DFT results

According to r²SCAN on r²SCAN+rVV10 geometries, a surface Zn atom (bonded to 4 O; 1.3 Å below the adsorbate-free surface's top heavy atom; one of 2 alike) beside intact adsorbed SiH2Cl2 on hydroxylated (0001) slab of wurtzite ZnO (bridging OH: 5.6 nm⁻²) (coverage 0.92 × 10¹⁴ cm⁻²) (remark: the slab has an unscreened polarization field; at best metastable, as a reacted form is lower; a bond of the surface opens) has a Bader effective charge of zinc in the ground state of 1.30 e, an atoms-in-molecules (AIM) charge on Zn with the core vacancy present and its charge counted of 1.88 e and an initial-state ΔBE(Zn 2p3/2) range across like atoms (max − min) of 0.22 eV.
According to DFT (r2SCAN), an Al atom occupying a Zn lattice site in zinc selenide (charge +1, atom: Zn with 4 Se at 2.44 to 2.51 Å, 4.0 Å from the defect) has a ground-state partial charge on zinc from Bader analysis of 0.80 e and a shift in the QTAIM atomic charge of Zn from its value in the defect-free crystal of 0.00 e.